Simulation summary

When the reaction NH3(g) → NH2* + H* (dissociative adsorption) at two bonded surface atoms (bare Si and bare Si) on otherwise H-passivated Si(110) surface (slab model with a 1.25 nm² lateral cell) is calculated with transition-state theory on HSE06-D3(BJ)//r2SCAN+rVV10 with a CCSD(T) cluster correction (remark: r2SCAN+rVV10 missed its lab check on barriers), the base-10 logarithm of the rate constant (s⁻¹) at 800 °C, with the adsorbed state as the initial state is 8.0 and the base-10 logarithm of the rate constant (s⁻¹) at 1000 °C, with the adsorbed state as the initial state is 8.8.
When the reaction O-ZrCl3* + H2O + H2O → O-ZrCl2(OH)* + HCl + H2O (co-reactant's ligand exchange; following O-H* + ZrCl4 → O-ZrCl3* + HCl; the grafted Zr is bonded to one O and one OH of the surface) on α-cristobalite SiO2(101) with 4.9 single Si-OH groups per nm² (slab model with a 1.63 nm² lateral cell) is calculated with transition-state theory on HSE06-D3(BJ)//r2SCAN+rVV10 (remark: r2SCAN+rVV10 missed its lab check on barriers; the products lie above the transition state), the base-10 logarithm of the rate constant (s⁻¹) at 100 °C, with the adsorbed state as the initial state is -1.7, the base-10 logarithm of the rate constant (s⁻¹) at 200 °C, with the adsorbed state as the initial state is 1.7, the base-10 logarithm of the rate constant (s⁻¹) at 300 °C, with the adsorbed state as the initial state is 3.8 and the base-10 logarithm of the rate constant (s⁻¹) at 400 °C, with the adsorbed state as the initial state is 5.4.
When the etch step (*Ge)(*GeH)(*Si)Si(OH) + HF(g) + HF(g) → (*GeH)(*Si)SiF(OH) + *GeH + HF(g) (HF breaking the Si-Ge back bond, with a second HF as the proton's relay) on Si0.5Ge0.5(100) with Si–OH and Ge–H on every dimer, alternating between the two sides of the row (silicon atom with starting bonds of 1.66 Å to oxygen, 2.36 Å to silicon and 2.39 and 2.47 Å to germanium, losing the 2.39 Å bond, 1.22 nm² simulation cell) is calculated with transition-state theory on rev-vdW-DF2//r2SCAN+rVV10 (remark: r2SCAN+rVV10 missed its lab check on barriers; one random arrangement of the alloy), the log10 of the forward rate constant (s⁻¹) at 25 °C, starting from the adsorbed reactant is -11.0, the log10 of the forward rate constant (s⁻¹) at 250 °C, starting from the adsorbed reactant is -0.8 and the log10 of the forward rate constant (s⁻¹) at 600 °C, starting from the adsorbed reactant is 4.7.
We ran transition-state theory on HSE06-D3(BJ)//r2SCAN+rVV10 with a ωB97M-V cluster correction on the etch step (*N)2(*NH)Si(OH) + HF(g) + HF(g) → (*N)2SiF(OH)···*NH2 + HF(g) (HF adding across the Si-N back bond (to *NH), with a second HF as the proton's relay) on β-Si3N4(0001) with 6.0 OH and 6.0 NH per nm² (1.50 nm² cell) (remark: r2SCAN+rVV10 missed its lab check on barriers; a higher saddle may lie on the way; the products lie above the transition state; the surface is metastable, as it has a lower form) and found that its log10 of the forward rate constant (s⁻¹) at 25 °C, starting from the adsorbed reactant is -5.1, its log10 of the forward rate constant (s⁻¹) at 250 °C, starting from the adsorbed reactant is 2.2 and its log10 of the forward rate constant (s⁻¹) at 600 °C, starting from the adsorbed reactant is 6.0.
When the reaction H* + H* → H2(g) (recombinative desorption) at two top atoms that surface each other across a trough (Ge-H and Sn-H) on hydrogen-terminated Ge(110) surface (slab model with a 1.36 nm² lateral cell) is calculated with transition-state theory on rev-vdW-DF2//r2SCAN+rVV10 (remark: r2SCAN+rVV10 missed its lab check on barriers), the decadic logarithm of the kinetic constant for passing over the barrier, k in s⁻¹, at 300 °C is 6.1, the decadic logarithm of the kinetic constant for passing over the barrier, k in s⁻¹, at 400 °C is 7.4 and the decadic logarithm of the kinetic constant for passing over the barrier, k in s⁻¹, at 500 °C is 8.3.
We ran transition-state theory on r2SCAN+rVV10 on the reaction N-AlMe(OiPr)* + H → N-Al(OiPr)* + CH4 (ligand's removal by a hydrogen atom; following N-H* + AlMe2(OiPr) → N-AlMe(OiPr)* + CH4; the grafted Al is bonded to one N and one NH2 of the surface) on AlN(10-10) passivated with NH2 on Al and H on N, one on each top-layer atom (slab model with a 0.93 nm² lateral cell) (remark: not checked against measurements) and found that its base-10 logarithm of the rate constant (s⁻¹) at 300 °C, with the adsorbed state as the initial state is 4.8 and its base-10 logarithm of the rate constant (s⁻¹) at 400 °C, with the adsorbed state as the initial state is 6.0.